DFT results

According to HSE06-D3(BJ)//r2SCAN+rVV10 with a CCSD(T) cluster correction, the etch step (*O)3Si(OH) + H2O(g) → (*O)2Si(OH)2 + *OH (H2O breaking the Si-O back bond) on amorphous SiO2 with 2.1 OSiMe3 and 2.1 OH per nm² (at the Si that starts bonded to O at 1.60, O at 1.61, O at 1.62 and O at 1.65 Å, whose 1.65 Å bond breaks, 1.45 nm² cell) (remark: r2SCAN+rVV10 missed its lab check on barriers; a higher saddle may lie on the way; one patch of a glass that a learned potential made; one site of one small amorphous model) has an energy barrier from the adsorbed reactants to the transition state of 1.65 eV, a transition-state energy relative to the separated reactants of 1.19 eV and a reverse barrier of 1.19 eV.